Computed values

Formula  Symmetry  System  Theory  Longitudinal modulus (at small strain) [GPa]
Al3Nb  I4/mmm  D0₂₂ structure, uniaxial strain (not stress) normal to (110), lateral lattice constrained  DFT (r2SCAN)  333